Simulation summary

HSE06+D3(BJ) run on W2Se3Te in P2/m finished: theoretical smallest valence-to-conduction band gap at the same k-point = 1.537 eV, hole conductivity effective mass (directional harmonic mean) = 0.858 mₑ
hybrid DFT (HSE06) run on monoclinic AlNbO4 (aluminium niobate) in C2/c, #15, (010) facet, slab thickness = 5.0 Å finished: theoretical smallest valence-to-conduction band gap at the same k-point = 5.064 eV
HSE03 run on monoclinic Pb4SnS4Se in Cm, #8, (010) facet, slab thickness = 8.4 Å finished: theoretical smallest valence-to-conduction band gap at the same k-point = 1.760 eV
MS0 run on trigonal potassium thallium gold telluride KTlAu2Te2 in P-3m1, #164, (11-20) facet, slab thickness = 9.3 Å finished: theoretical smallest valence-to-conduction band gap at the same k-point = 1.675 eV
HSEsol run on rhombohedral Sn2HfSiO6 in R3, #146, ultrathin sheet, 1-layer finished: theoretical smallest valence-to-conduction band gap at the same k-point = 4.992 eV
HISS run on MgY2F8 in C2/m, (001) surface, 12.9 Å film finished: theoretical smallest valence-to-conduction band gap at the same k-point = 9.467 eV
hybrid DFT (HSE06) run on SiSn in I213, (110) surface, 10.1 Å film, hydrogen-capped finished: theoretical smallest valence-to-conduction band gap at the same k-point = 0.526 eV
HSE12 run on rhombohedral In4P3As in R3m, #160, (11-20) facet, slab thickness = 6.3 Å finished: theoretical smallest valence-to-conduction band gap at the same k-point = 1.704 eV
HSE12s run on cubic gold bismuth telluride AuBiTe in P213, #198, (001) facet, slab thickness = 3.4 Å finished: theoretical smallest valence-to-conduction band gap at the same k-point = 1.234 eV
N12-SX run on HfTi2SiO8 in Imm2, (100) surface, 9.6 Å film finished: theoretical smallest valence-to-conduction band gap at the same k-point = 2.832 eV
TPSS run on rhombohedral francium potassium iodide FrKI2 in R-3m, #166 finished: theoretical smallest valence-to-conduction band gap at the same k-point = 4.069 eV
HSEsol run on tetragonal magnesium tin selenide Mg3SnSe4 in I-42m, #121, (100) facet, slab thickness = 6.1 Å finished: theoretical smallest valence-to-conduction band gap at the same k-point = 1.739 eV
DFT (r2SCAN) run on monoclinic YCuSTe in P21/c, #14, (010) facet, slab thickness = 7.4 Å finished: theoretical smallest valence-to-conduction band gap at the same k-point = 1.108 eV
DFT (PBEsol) run on monoclinic thallium indium titanium fluoride TlInTiF6 in Cm, #8, (010) facet, slab thickness = 6.0 Å finished: theoretical smallest valence-to-conduction band gap at the same k-point = 2.604 eV
MVS run on CsNaTe in P4/nmm, (100) surface, 7.9 Å film finished: theoretical smallest valence-to-conduction band gap at the same k-point = 2.735 eV
DFT (r2SCAN) run on HfO2 in C2/m, (110) surface, 8.9 Å film finished: theoretical smallest valence-to-conduction band gap at the same k-point = 5.298 eV [observed: bulk HfO2 (phase not stated): smallest direct gap 5.9 eV]